Simulation summary

According to r2SCAN, V3Cr3Mn2 (Pmmm) has a mean Bader effective charge Q_B of V of 0.55 e, a mean Bader effective charge Q_B of Cr of -0.13 e and a mean Bader effective charge Q_B of Mn of -0.62 e.
At the r2SCAN level, LaPd5In2 (Immm) shows a mean Bader effective charge Q_B of La of 1.52 e, a mean Bader effective charge Q_B of Pd of -0.56 e and a mean Bader effective charge Q_B of In of 0.63 e.
At the r2SCAN level, SrPd11Si (C2/m) shows a mean Bader effective charge Q_B of Sr of 1.44 e, a mean Bader effective charge Q_B of Pd of -0.23 e and a mean Bader effective charge Q_B of Si of 1.06 e.
According to r2SCAN+rVV10, SiP2Se6 (R3) has a mean Bader effective charge Q_B of Si of 1.70 e, a mean Bader effective charge Q_B of P of 0.36 e and a mean Bader effective charge Q_B of Se of -0.40 e.
According to r2SCAN, Ni5Pt7 intermetallic (C2) has a mean Bader effective charge Q_B of Ni of 0.42 e and a mean Bader effective charge Q_B of Pt of -0.30 e.
At the r2SCAN level, LaPd4Al8 (I4/mmm) shows a mean Bader effective charge Q_B of La of 1.35 e, a mean Bader effective charge Q_B of Pd of -2.17 e and a mean Bader effective charge Q_B of Al of 0.92 e.
According to r2SCAN, Sm2Fe12P7 (P-6) has a mean Bader effective charge Q_B of Sm of 1.49 e, a mean Bader effective charge Q_B of Fe of 0.38 e and a mean Bader effective charge Q_B of P of -1.08 e.
At the r2SCAN level, MgVPd14 intermetallic (P4/mmm) shows a mean Bader effective charge Q_B of Mg of 1.62 e, a mean Bader effective charge Q_B of V of 1.31 e and a mean Bader effective charge Q_B of Pd of -0.21 e.
At the r2SCAN level, MgHfZn17 intermetallic (R3m) shows a mean Bader effective charge Q_B of Mg of 1.59 e, a mean Bader effective charge Q_B of Hf of 1.44 e and a mean Bader effective charge Q_B of Zn of -0.18 e.
According to r2SCAN, the titanium oxide TiO2 (P3_121) has a mean Bader effective charge Q_B of Ti of 2.30 e and a mean Bader effective charge Q_B of O of -1.15 e.
At the r2SCAN+U level, the strontium magnesium iron oxide Sr4MgFe3O12 (Im-3m) shows a mean Bader effective charge Q_B of Sr of 1.63 e, a mean Bader effective charge Q_B of Mg of 1.76 e, a mean Bader effective charge Q_B of Fe of 1.97 e and a mean Bader effective charge Q_B of O of -1.18 e.
According to r2SCAN, the lanthanum cobalt indium germanide La3CoIn3Ge2 (P-62m) has a mean Bader effective charge Q_B of La of 1.36 e, a mean Bader effective charge Q_B of Co of -0.65 e, a mean Bader effective charge Q_B of In of -0.23 e and a mean Bader effective charge Q_B of Ge of -1.37 e.